First-principles data

Task: estimate the MACE-MPA-0 (machine-learned potential) result for Mo2Ru3Ag3 in Amm2 (remark: without LO-TO splitting).
Answer: highest optical phonon frequency at Γ 192 cm^-1